* gaseous SnMe3(NiPr2), name: (diisopropylamido)trimethyltin: ωB97M-V//ωB97X-D3(BJ) N 2p share of the orbital emptied by vertical ionization 73 %, C 2p share of the orbital emptied by vertical ionization 18 %, C 2s share of the orbital emptied by vertical ionization 4 %, root-mean-square radius of the orbital emptied by vertical ionization 1.7 Å
* gaseous NbF4(NHtBu), name: (tert-butylamido)tetrafluoroniobium: ωB97M-V//ωB97X-D3(BJ) N 2p share of the orbital emptied by vertical ionization 63 %, C 2p share of the orbital emptied by vertical ionization 16 %, Nb 4d share of the orbital emptied by vertical ionization 9 %, F 2p share of the orbital emptied by vertical ionization 6 %, root-mean-square radius of the orbital emptied by vertical ionization 1.7 Å